{"formula": "Cr", "sg": "Im-3m", "xc": "DFT-PBEsol", "bulk modulus [GPa]": 285, "measured": "bulk modulus 160.2 GPa"}
{"formula": "yttrium orthotantalate", "sg": "Cmmm, orthorhombic", "xc": "SevenNet-0 (machine-learned potential)", "bulk modulus [GPa]": 164}
{"formula": "W₃Re", "sg": "P2/m, monoclinic", "xc": "DFT-PBEsol", "bulk modulus [GPa]": 339}
{"formula": "cubic strontium tin oxide", "xc": "DFT-PBEsol", "bulk modulus [GPa]": 135}
{"formula": "Mn2Co3Ni3", "sg": "P-4m2", "xc": "MEAM (force field)", "bulk modulus [GPa]": 183}
{"formula": "NiGe", "sg": "P63/mmc", "xc": "MACE-MPA-0 (machine-learned potential)", "bulk modulus [GPa]": 129}
{"formula": "Fe3Co3Pd2Ni4", "sg": "Cm", "xc": "SevenNet-l3i5 (machine-learned potential)", "bulk modulus [GPa]": 180}
{"formula": "GaP", "sg": "P63mc", "case": "on the lattice of InP", "xc": "GFN1-xTB (tight binding)", "bulk modulus [GPa]": 29, "measured": "unstrained GaP (cubic, F-43m): bulk modulus 89 GPa"}